DFT results

| compound | space group | functional | remark | top optical phonon [cm⁻¹] |
|---|---|---|---|---|
| BaScTe₃ | C2/m | DFT (PBEsol) | without LO-TO splitting | 233 |
| ZnIn₂SnSb₄ | I4̄2m | PET-MAD-S 1.6 (machine-learned potential) | without LO-TO splitting | 190 |
| Tl₂SeBr₆ | I4/m | PET-OMat-S (machine-learned potential) | without LO-TO splitting | 204 |
| IrNi₂Sb₆ | P3̄1m | DFT (PBEsol) | without LO-TO splitting | 254 |
| Ni₄Al | Imma | EAM (force field) | without LO-TO splitting | 348 |
| Sn₃Sb₂As | I4/mmm | DFT (PBEsol) | without LO-TO splitting | 145 |
| Ta₃W₂Mo₂ | P1̄ | PET-MAD-S 1.6 (machine-learned potential) | without LO-TO splitting | 195 |
| FePt₄Ni₃ | I4/mmm | PET-OMat-S (machine-learned potential) | without LO-TO splitting | 247 |
| LaAg₃Al | I4mm | PET-OMAD-S (machine-learned potential) | doubtful: it relaxed to a cell whose proportions differ from the given one's by over 8%; without LO-TO splitting | 297 |
| Ba₂In₂Bi₂P | C2/m | DFT (PBEsol) | without LO-TO splitting | 291 |
| CrPt₃ | P6₃/mmc | DFT (PBEsol) | without LO-TO splitting | 217 |
| Sc3Zn2Ga | P-3m1 | PET-MAD-S 1.6 (machine-learned potential) | without LO-TO splitting | 224 |
| RbLi₂AcBi₂ | P3̄m1 | DFT (PBEsol) | without LO-TO splitting | 329 |
| Sc₃Sb₂S | P3̄m1 | DFT (PBEsol) | without LO-TO splitting | 287 |
| Ti₆NO₂ | P3̄1m | DFT (PBEsol) | without LO-TO splitting | 596 |
| Co₂Ni₈Zn | C2/m | DFT (PBEsol) | without LO-TO splitting | 282 |